{"compound": "chlorinated m-HfO2(-111) with 9.2 Cl/nm²", "system": "reaction Hf* + 4 Cl* + 2 CH3COOH(g) → Hf vacancy + HfCl2(CH3COO)2(g) + 2 HCl(g) at a top Hf atom (originally bonded to 4 O and 3 Cl), A = 1.31 nm² per surface cell", "method": "HSE06-D3(BJ)//r2SCAN+rVV10", "remark": "r2SCAN+rVV10 missed its lab check on which materials etch; includes the strain of a crowded layer; may include a rearrangement of the surface", "overall reaction energy per atom removed [eV]": 1.79}
{"compound": "gallium in place of an tungsten atom in amorphous Ta40W35Si25", "system": "site-averaged", "method": "r²SCAN", "remark": "a learned potential made the glass", "Bader charge of Ga [e]": -0.28, "Bader volume of Ga [Å³]": 14.6, "magnetic moment of Ga [μB]": 0, "distance from Ga to its nearest atom [Å]": 2.49}
{"compound": "beta-CSi", "system": "B–B complex (B_Si–B_C), 3C polytype, charge -1, spin 1/2, about C3v symmetry, nucleus: Si with 3 C at 1.89 to 1.92 Å and 1 B at 1.93 Å, 1.93 Å from the atom with the most spin, mean of 3 alike", "method": "DD-PBE0 on HSE06 geometries", "net spin on the atom (in its Voronoi cell) [electrons]": 0.013}
{"compound": "amorphous indium-zinc oxide (2:1 In:Zn)", "system": "O atom (bonded to 2 In and 2 Zn; 2.76 Å from the defect) at an O vacancy holding two H (charge +2; as one H on metal and a hydroxyl; the missing O was bonded to 2 In and 2 Zn; nearest metals Zn at 2.2 Å, In at 2.2 Å, Zn at 2.3 Å, In at 2.6 Å and In at 2.9 Å)", "method": "LAK on r2SCAN geometries", "remark": "such values missed their lab check; a learned potential made the glass; includes a lasting rearrangement of the glass", "quadrupole coupling C_Q of ¹⁷O [MHz]": -2.87}
{"compound": "amorphous indium-zinc oxide (1:5 In:Zn)", "system": "Zn atom (bonded to 4 O at 1.95 to 2.03 Å), defect-free, melt-quenched sample 6", "method": "r2SCAN with semicore states", "remark": "such values missed their lab check; a learned potential made the glass", "quadrupole coupling C_Q of ⁶⁷Zn [MHz]": 14.3}
{"compound": "Sc2O3(s)", "space_group": "Ia-3", "system": "etch reaction 1/2 Sc2O3(s) + 3 CH3OH(g) → Sc(OCH3)3(g) + 1.5 H2O(g)", "method": "r2SCAN+rVV10", "overall reaction energy per atom removed [eV]": 2.77}
{"compound": "monoclinic ZrO2", "space_group": "P21/c", "system": "Co on Zr's site, charge +1, spin 2, about C1 symmetry, nucleus: Zr with 7 O at 2.04 to 2.28 Å, 3.15 Å from the atom with the most spin", "method": "PBEsol on HSE06 geometries", "remark": "not checked against measurements; a lower, rearranged state exists; the ground state is unsure; another electronic state than HSE06's", "quadrupole coupling eQVzz/h of ⁹¹Zr [MHz]": -27.3}
{"compound": "wurtzite ZnO", "space_group": "P63mc", "system": "Ag on Zn's site next to Ga on Zn's site, charge +1, spin 1/2, about C1 symmetry, nucleus: Ga with 4 O at 1.83 to 1.87 Å, part of the defect, 3.53 Å from the atom with the most spin", "method": "r2SCAN on HSE06 geometries", "quadrupole coupling eQVzz/h of ⁶⁹Ga [MHz]": -11.2, "net spin on the atom (in its Voronoi cell) [electrons]": 0.000}
{"compound": "Mo(110) slab with a p(2×1) array of O adatoms in threefold-coordinated hollows (½ monolayer)", "system": "Cl atom (bonded to W; Cl-W 2.27 Å; one of 2 alike) of intact adsorbed WCl5, adsorbed at a surface density of 0.89 × 10¹⁴ per cm²", "method": "r2SCAN ΔSCF on r2SCAN+rVV10 geometries", "remark": "its lab check passed, but had no case like this; partly dissociated, with a bond stretched by over 18%; at best metastable, as a reacted form is lower; may include a change of magnetic state", "core-level Cl 2p3/2 binding energy (from the Fermi level, calibrated to one measured line) [eV]": 197.92}
{"compound": "amorphous In-Ga-Zn oxide (In:Ga:Zn = 1:3:2)", "system": "Zn atom (bonded to 5 O at 1.90 to 2.38 Å), defect-free, quenched sample 6", "method": "LAK on r2SCAN geometries", "remark": "such values missed their lab check; a learned potential made the glass", "quadrupole coupling C_Q of ⁶⁷Zn [MHz]": -25.9}
{"compound": "a Ga vacancy with added H near the interface of amorphous HfO2 on amorphous InGaZnO4", "system": "1.0 Å into the amorphous InGaZnO4 from interface 1", "method": "TASK", "remark": "one site in one model; a metastable level in HSE06; the glass itself may hold the carrier; includes a wider rearrangement of the stack; an unsure charge correction; the same calculation in HSE06 missed its lab check", "transition level above valence band of amorphous InGaZnO4 (+3/+2) [eV]": 0.85}
{"compound": "HfO4Zr", "space_group": "Pc", "system": "Sc–C complex (Sc_Hf–C_O), polar orthorhombic phase, Hf and Zr in alternate (001) planes, charge +2, spin 1/2, on the O site with 1 Hf and 2 Zr at a mean 2.11 Å, about C1 symmetry, nucleus: C with 2 O at 1.36 to 1.41 Å, 1 Zr at 2.22 Å, 1 Sc at 2.26 Å and 1 Hf at 2.66 Å, part of the defect and with the most spin", "method": "HSE", "principal ¹³C hyperfine value (smallest in size) [MHz]": 4.05, "principal ¹³C hyperfine value (middle in size) [MHz]": 7.77, "principal ¹³C hyperfine value (largest in size) [MHz]": 188, "core-polarization part of the isotropic ¹³C hyperfine coupling [MHz]": -67.4}